PBEsol on HSE06 geometries predicts that the Ga_Hf–La_Zr center in ordered Hf0.5Zr0.5O2 (No. 7) (polar orthorhombic phase, Hf and Zr in alternate (001) planes, charge -1, spin 1/2, about C1 symmetry, nucleus: Zr with 7 O at 2.05 to 2.30 Å, 2.15 Å from the atom with the most spin) (remark: this charge is never the stable one; the isotropic part is numerically unsure by about 3 MHz; the isotropic part lacks core polarization) has an isotropic component of the ⁹¹Zr hyperfine tensor of 9.70 MHz.
HSE06 gives the C_O–Ti_Zr center in monoclinic ZrO2 (No. 14) (charge -1, spin 1/2, on the O site with 4 Zr at a mean 2.21 Å, about C1 symmetry, nucleus: Zr with 6 O at 2.04 to 2.30 Å and 1 C at 2.35 Å, 2.35 Å from the atom with the most spin) (remark: hardly checked against measurements for such a metal; this charge is never the stable one; the isotropic part is numerically unsure by about 3 MHz; the isotropic part lacks core polarization) an isotropic component of the ⁹¹Zr hyperfine tensor of -73.4 MHz.